First-principles data

crystal	system	theory	remark	shortest distance reached between the projectile and any fluorine atom [Å]	shortest distance reached between the projectile and any silicon atom [Å]	largest kinetic energy acquired by a recoiling Si atom of the target [eV]	largest kinetic energy acquired by a recoiling F atom of the target [eV]
H-terminated Si(111) with 7.8 H per nm² replaced by F	one impact of a neutral 50 eV Ar atom, incident along the surface normal, aim point 0.1 Å from the topmost Si, trajectory 0.10 Å from F (1.6 Å above the top) and 0.10 Å from a top Si, T = 0 K	r2SCAN molecular dynamics	one trajectory, not a mean	1.27	2.51	32.79	11.39